First-principles data

At the RPBE level, an Ag substitutional on Pt (next to 2 Au and 10 Pt) in intermetallic Pt$_3$Au (space group No. 65) (with 4.17% silver) shows an electronic DOS in a window of about ±0.4 eV centered on the Fermi energy of 1.019 states/eV per atom.

According to PBEsol, the (010) surface of Cu$_2$CdSnO$_4$ (copper cadmium tin oxide) (space group No. 12) (8.1 Å thick film) has a surface energy γ of 0.89 J m⁻².

According to PBE, a Sn substitutional on Si in ε-cobalt monosilicide (1 of 16 replaced) has a ΔE$_{sub}$ of 2.40 eV.

At the PBE+D3(BJ) level, a two-dimensional crystal of MoReS$_4$ (molybdenum rhenium sulfide) (space group No. 12) (2 layers thick) shows a mean nearest-neighbour (NN) spacing of 2.386 angstrom, a vertical distance between the top and bottom atoms of 9.313 angstrom and an average interlayer distance d of 6.026 angstrom.

At the r²SCAN level, the (010) surface of hydrophilite (calcium chloride) (9.6 Å thick film) shows an ionisation energy of 8.12 eV.

According to RPBE+D3, the (101) surface of KInTe2 (space group I4/mcm) (11.4 Å film) has an electron affinity of 3.38 eV.

At the PBE level, the (100) surface of BaHfTe$_3$ (barium hafnium telluride) (space group No. 62) (12.0 Å thick film) (remark: doubtful: it includes the strain energy of another functional's geometry) shows a surface energy γ of 0.38 J m⁻².

According to HSE06@PBE, In$_2$AlAs$_3$ (indium aluminum arsenide) (space group No. 119) has a calculated largest energy gap near the Fermi level of 1.071 eV and a calculated HOMO-LUMO gap of 1.071 eV.

At the PBE level, Al$_2$AsGaSb$_2$ (space group No. 1) shows a unit-cell edge length a of 4.291 angstrom, a b of 7.418 angstrom and a lattice constant c of 11.33 angstrom.

According to PBEsol+D3, the (100) surface of Na$_2$MgCl$_4$ (sodium magnesium chloride) (space group No. 55) (10.3 Å thick film) has an ionisation energy of 6.49 eV.

At the PBE level, the (001) Hf$_2$OS$_3$ surface (space group No. 4) (6.6 Å thick film) shows a surface energy γ of 0.63 J m⁻².

At the PBEsol level, the (11-20) surface of CaZn2AsSb (space group P3m1) (8.5 Å film) shows an ionisation energy of 4.11 eV.

At the PBEsol level, Cd$_3$Mg$_3$SeTe$_5$ (space group No. 156) shows a calculated largest energy gap near the Fermi level of 0.705 eV and a calculated HOMO-LUMO gap of 0.705 eV.

According to rev-vdW-DF2, a two-dimensional crystal of ordered MnSe$_{0.5}$Te$_{0.5}$ (space group No. 99) (2 layers thick) has a mean nearest-neighbour (NN) spacing of 2.422 angstrom, a vertical distance between the top and bottom atoms of 9.436 angstrom and an average interlayer distance d of 6.097 angstrom.

According to LDA, a P substitutional on Se (site 3 of 4) in ordered In$_{0.5}$Ga$_{0.5}$Se (space group No. 156) (with 25% phosphorus) (remark: doubtful) has a net μ$_{spin}$ per cell of 0.072 Bohr magnetons and a largest atomic spin magnetic moment of 0.019 Bohr magnetons.

According to PBEsol, intermetallic Zr$_2$GaBi (space group No. 38) has a formation enthalpy of -0.42 eV per atom.

At the PET-MAD-S 1.6 (machine-learned potential) level, the (10$\bar{1}$0) intermetallic Ti$_2$NbAl$_3$ surface (space group No. 164) (3.9 Å thick film) shows a surface energy γ of 2.04 J m⁻².

At the r²SCAN level, the (10-10) surface of C14 Mg2Y (space group P63/mmc) (5.2 Å film) shows an electronic DOS in a window of about ±0.2 eV centered on the Fermi energy of 1.192 states/eV per atom.

At the PBE level, a thin (111)-oriented layer of platinum (Pt) (~12 Å thick, outermost Pt replaced by Cu) shows a calculated energy gap of 0.00 eV.

According to LDA, the (100) surface of TiSi (space group Cmmm) (10.9 Å film) (remark: doubtful: the k-mesh, or the interpolation on it, may be too coarse) has an electronic DOS in a window of about ±0.2 eV centered on the Fermi energy of 0.686 states/eV per atom.

At the rev-vdW-DF2 level, a two-dimensional crystal of NiPtO$_4$ (nickel platinum oxide) (space group No. 10) (1-layer) shows a formation enthalpy of -0.66 eV per atom.

At the PBE level, the (10-10) surface of AlInO3 (space group P63/mmc) (11.3 Å film) shows an ionisation energy of 5.67 eV.

At the PBE+D3(BJ) level, a two-dimensional crystal of AsBrV (space group No. 156) (2 layers thick) shows a cleavage energy of 0.69 J m⁻².

At the PBE level, C substituting for N (site 1 of 4) in GaAl5N4As2 (space group P3m1) (1 in 16) (remark: doubtful) shows a ΔE$_{sub}$ of 1.46 eV.